Simulation summary

SiF2/Cu(111), clean surface, coverage 1.14 per nm², intact; vdW-DF2; closest bonding distance of adsorbate Si to surface Cu: 2.36 Å